Simulation summary

compound	symmetry	system	method	remark	result
Al7O3(PO4)5	C2	-	r2SCAN, of the electrons alone, at long wavelengths	-	linear birefringence 0.009
CdCu$_2$Se$_2$SiTe$_2$	Fmm2, No. 42	-	r2SCAN+rVV10	-	maximum directional lattice thermal conductivity at 300 K from the Boltzmann transport equation with r2SCAN 3.44 W/m-K
K$_2$N$_2$Si	Ibam, No. 72	temperature: 300	DFT (r2SCAN)	-	maximum directional lattice thermal conductivity at 300 K from the Boltzmann transport equation with r2SCAN 18.02 W/m-K; Tr(κ$_L$)/3 of the isotopically pure material at 300 K (BTE, r2SCAN functional) 7.31 W/m-K; four-phonon scattering rate of heat-carrying phonons normalized to their total rate at 300 K (Boltzmann equation, r2SCAN functional) 9.8 %; thermal-conductivity-weighted median phonon mean free path at 300 K from r2SCAN BTE calculations 11.6 nm; r2SCAN phonon thermal conductivity in the a direction at 300 K from Boltzmann transport theory 1.45 W/m-K; lattice contribution to the thermal conductivity along b at 300 K (Boltzmann transport, r2SCAN meta-GGA) 1.24 W/m-K
layered LiRhO2	R-3m	-	DFT (r2SCAN)	-	bulk modulus K 135 GPa
Zn8Zr7TiN16	Pm	-	DFT (r2SCAN)	-	optical dielectric constant calculated with r2SCAN 6.75
CuO$_2$Pd	Pmna, No. 53	temperature: 300	Boltzmann equation in PET-MAD, on a structure that the potential relaxed and DFT didn't	-	Tr(κ$_L$)/3 at 300 K (BTE, ML interatomic potential) 35.61 W/m-K; lattice thermal conductivity along the most conductive direction at 300 K from the Boltzmann transport equation with a machine-learned potential 37.78 W/m-K; lowest directional lattice thermal conductivity at 300 K from the Boltzmann transport equation with a machine-learning interatomic potential 32.05 W/m-K; lattice thermal conductivity anisotropy ratio κ$_{max}$/κ$_{min}$ at 300 K (BTE, machine-learned potential) 1.18; mean lattice contribution to the thermal conductivity at 300 K with all elements monoisotopic (Boltzmann equation, machine-learnt potential) 37.17 W/m-K; phonon ⟨Γ/ω⟩ at 300 K (MLIP, BTE) 0.90 %
TiB2O5	R3m	-	r2SCAN+U	-	bulk modulus K 162 GPa
BiCsSn	Cmc2$_1$, No. 36	-	DFT (r2SCAN)	-	r2SCAN phonon thermal conductivity in the a direction at 300 K from Boltzmann transport theory 1.19 W/m-K; lattice contribution to the thermal conductivity along b at 300 K (Boltzmann transport, r2SCAN meta-GGA) 0.51 W/m-K; κ$_L$ along c at 300 K (r2SCAN-BTE) 1.16 W/m-K; thermal-conductivity-weighted median phonon mean free path at 300 K from r2SCAN BTE calculations 10.6 nm; Tr(κ$_L$)/3 of the isotopically pure material at 300 K (BTE, r2SCAN functional) 0.97 W/m-K; four-phonon scattering rate of heat-carrying phonons normalized to their total rate at 300 K (Boltzmann equation, r2SCAN functional) 21.1 %
ordered Bi$_6$W$_{0.5}$Mo$_{1.5}$TeO$_{18}$	P1, No. 1	-	DFT (r2SCAN)	-	static k value 46.4
Hg$_3$Mo$_8$Se$_{16}$	R$\bar{3}$m, No. 166	gap: own, wavelength: 1550, height: 310	r2SCAN+rVV10, with independent particles	-	largest principal refractive index at 1550 nm 4.06
AcSSe(201) slab	Pnma, No. 62	-	DFT (r2SCAN)	perhaps lowered by a distortion	specific surface energy 0.53 J m⁻²
CsIn$_2$P$_3$Zn	Ama2, No. 40	temperature: 300	Boltzmann equation in PET-MAD, on a structure that the potential relaxed and DFT didn't	-	κ$_C$/(κ$_P$ + κ$_C$) at 300 K (phonon BTE, ML potential) 2.75 %; Γ$_{4ph}$/Γ$_{total}$ of heat-carrying modes (300 K, BTE, ML potential) 22.5 %; cutoff MFP giving half of the total lattice thermal conductivity at 300 K by the BTE with a machine-learned force field 101.7 nm; κ$_L$ along a at 300 K (MLIP, BTE) 6.07 W/m-K; b-axis lattice thermal conductivity at 300 K (machine-learned interatomic potential, phonon BTE) 4.54 W/m-K; κ$_L$,c(300 K) from MLIP + phonon BTE 4.82 W/m-K
Hf4AsN4Br2	R-3m	-	r2SCAN+D4, with independent particles	-	film extinction coefficient at 248 nm 1.52; Re(ñ) of the film at 248 nm 2.88
ordered Hg$_{0.5}$Zn$_{0.5}$Br$_2$	R$\bar{3}$m, No. 166	-	hybrid DFT (HSE06)	-	theoretical minimum vertical gap between the valence and conduction bands 3.10 eV
RhIrSe3	P21/c	(001) surface	r2SCAN+rVV10	-	ionization energy 4.89 eV
Ga$_4$Sb$_3$Sn(102) slab	I$\bar{4}$2m, No. 121	-	DFT (r2SCAN)	-	specific surface energy 0.56 J m⁻²
Co$_3$Cu$_4$O$_8$Rh	R$\bar{3}$m, No. 166	-	r2SCAN+U	-	formation energy from the elements -1.00 eV atom⁻¹
Al$_4$GeO$_8$	P$\bar{4}$m2, No. 115	-	DFT (r2SCAN)	-	modulus of elasticity in shear 131 GPa; modulus of elasticity 323 GPa
AlMnNbO$_5$	P$\bar{1}$, No. 2	-	HSE06, on the structure from r2SCAN+U, of the electrons alone, at long wavelengths	-	optical refractive index 1.969; linear birefringence 0.061
AgTeTl(101) slab	Pnma, No. 62	-	r2SCAN+rVV10	-	specific surface energy 0.43 J m⁻²
CsBaSb	P-62m	(11-21) surface	DFT (r2SCAN)	may be polar	specific surface energy 0.37 J m⁻²
Y3Si5	P-62m	-	r2SCAN, for the best-conducting or the mean polarisation	above a zero of ε1 at 0.99 eV that is too damped to count	energy ħω_pl of the lowest plasma resonance (highest-conductivity or mean polarisation) 16.10 eV
MnFe2TiO6	R3	-	r2SCAN+U	-	theoretical density 4.92 g/cc; energy relative to competing phases 25 meV/atom
K$_4$Sb$_{10}$Sn$_6$Zn$_7$(11$\bar{2}$0) slab	R3m, No. 160	another cut	DFT (r2SCAN)	may be polar	specific surface energy 0.45 J m⁻²
Bi$_3$Pb$_5$	Cmmm, No. 65	-	r2SCAN+rVV10	-	V/N 30.9 Å3/atom
As$_3$CsPt$_2$	R$\bar{3}$m, No. 166	-	DFT (r2SCAN)	-	theoretical bandgap 0.00 eV
AsLaSe	Pnma, No. 62	-	hybrid DFT (HSE06)	-	theoretical bandgap 0.94 eV
PtGeS	P213	-	HSE06 with spin-orbit coupling where it matters, over all directions	-	CBM effective mass 1.94 mₑ
Ga2Te5	Cmc21	(130) surface	r2SCAN+rVV10	-	specific surface energy 0.39 J m⁻²
MgSi2O5	P-1	-	DFT (r2SCAN)	without LO-TO splitting	highest Γ-point phonon frequency 1194 cm^-1
Ag2AuSn5P6	I-42m	temperature: 300	DFT (r2SCAN)	-	maximum directional lattice thermal conductivity at 300 K from the Boltzmann transport equation with r2SCAN 0.56 W/m-K; four-phonon scattering rate of heat-carrying phonons normalized to their total rate at 300 K (Boltzmann equation, r2SCAN functional) 35.8 %; thermal-conductivity-weighted median phonon mean free path at 300 K from r2SCAN BTE calculations 12.3 nm; r2SCAN phonon thermal conductivity in the a direction at 300 K from Boltzmann transport theory 0.50 W/m-K; lattice contribution to the thermal conductivity along b at 300 K (Boltzmann transport, r2SCAN meta-GGA) 0.50 W/m-K; κ$_L$ along c at 300 K (r2SCAN-BTE) 0.56 W/m-K
O$_3$SnTi	P$\bar{3}$1c, No. 163	carriers: holes	HSE06 with spin-orbit coupling where it matters, averaged at 300 K	-	HSE06 mean hole effective mass m$_h$* 0.48 mₑ